DFT results

With r2SCAN+rVV10, we obtain for a surface Si atom (bonded to Cl and Ge, and to F and Cl of the adsorbate; 0.1 Å above the adsorbate-free surface's top heavy atom) beside reacted ClF3 (split into Cl (on Si) and 3 × F (on Si)) on Si0.5Ge0.5(100)-(2×1) slab whose dimer atoms each carry one Cl (adsorbed at an areal density of 0.82/nm²) (remark: one random arrangement of the alloy; other products may be lower) a bond distance R(Si–Cl) of 2.02 Å, a bond distance R(Si–Ge) of 2.40 Å, a d(Si–F_ads) of 1.59 Å and a d(Si–Cl_ads) of 2.02 Å.
With PBEsol on HSE06 geometries, we obtain for sulfur at the oxygen position adjacent to tin at the hafnium position (SO–SnHf) in m-hafnium dioxide (charge +1, spin 1/2, on the O site with 3 Hf at a mean 2.08 Å, about C1 symmetry, nucleus: Sn with 5 O at 2.01 to 2.22 Å and 1 S at 2.33 Å, part of the defect, 2.33 Å from the atom with the most spin) (remark: this charge is never the stable one; the isotropic part lacks core polarization) a ¹¹⁹Sn isotropic hyperfine parameter of -14.4 MHz and an anisotropic ¹¹⁹Sn hyperfine coupling constant b (A∥ = a + 2b) of -8.92 MHz.
With DFT-PBEsol, we obtain for NiAl (CsCl-type) Σ9[1-10](221) STGB with Mn on Ni sites (with 1.35 solute atoms per square nanometre) (remark: a lower structure may exist) a Mn solute magnetic moment of 2.52 Bohr magnetons.
Calculations on an O atom (neighbours Ga at 1.85 Å (which has 4 O), Ga at 1.85 Å (4 O), Zn at 1.99 Å (5 O)) in amorphous Ga-Zn oxide (Ga:Zn = 5:1) (defect-free, quenched sample 6, 1 eV broadening, energy scale calibrated to ZnO's measured peak) with r2SCAN with a full core hole (remark: not checked against measurements; a learned potential made the glass) yield an absolute height of the 1st of 3 peaks in the oxygen K-edge absorption spectrum of 1.04 Mb, an O K-edge absorption cross section at the 2nd of 3 peaks of 1.02 Mb and an O K-edge XANES peak cross-section (peak 3 of 3) of 0.44 Mb.
With harmonic transition-state theory on optB88-vdW//rev-vdW-DF2, we obtain for the conversion of adsorbed 1,3-cyclohexadiene into cyclo[CH2CHCHCHCHCH]* and H* on Mo(110) precovered with 1.8 CH2CHCHCH2/nm² (1.12 nm² cell, chd: 1,3-cyclohexadiene) (remark: the same calculation in rev-vdW-DF2 missed its lab check on clean surfaces' barriers; the layer has a lower arrangement that the search missed; may be too fast, as any rise to the separated fragments isn't counted) a log10 of the forward rate coefficient in s⁻¹ at 200 °C of 11.7, a log10 of the forward rate coefficient in s⁻¹ at 300 °C of 11.9 and a log10 of the forward rate coefficient in s⁻¹ at 400 °C of 12.1.
Calculations on the band of the bend of CH bonded to two C and Ru (mixed with the C-C stretch of CH bonded to two C and Ru; the 5th highest in wavenumber of 7 such; 7 modes per cell) at the reacting site after the step RuCp2 → C10H9Ru* + H* (RuCp2 dissociates at a C-H bond of a ring) on Ir(111), with a quarter layer of O in fcc hollows (2×2) (1.0 nm² cell) with DFT-PBEsol (remark: not checked against measurements; the product may have lower forms) yield an I_IR per cell (E ⊥ surface) of 4.3 km/mol.
Calculations on the reaction Co(tmeda)Cl2* → Co(CH3N(CH3)CH2CHN(CH3)CH3)Cl2* + H* on Co(0001) (tmeda: tetramethylethylenediamine) with harmonic transition-state theory on optB88-vdW//rev-vdW-DF2 (remark: the same calculation in rev-vdW-DF2 missed its lab check on barriers; the barrier may be far too high, as the path may not begin at the reactant's lowest pose; it probably has a faster way to split; further bonds break past the saddle) yield a log10 of the backward rate constant in site⁻¹ s⁻¹ at 300 °C and unit coverages of -3.7 and a common logarithm of the reaction probability per molecule striking the surface from the gas at 300 °C of -3.1.
Calculations on Ga–O bond cleavage in Ga(OH)2(H2O)-OGa(OH)2(H2O) (a cluster model of Ga2O3) by HF2⁻ in aqueous solution (3 extra explicit H2O, [etchant] = 1 M, incoming ligand coordinates to the metal first) with ωB97M-V/C-PCM//B3LYP-D4 (remark: this method missed its lab check; the change with temperature is unreliable; the metal has fewer neighbors than in many solids, so may react far more easily than its film; the metal may hold too few waters; ωB97M-V's barriers on metals are below measured ones; forms with a further bridge, which can be much lower, were left out) yield a log10 k (Eyring, per bond, k in s⁻¹, 80 °C, 1 M etchant) of 9.9.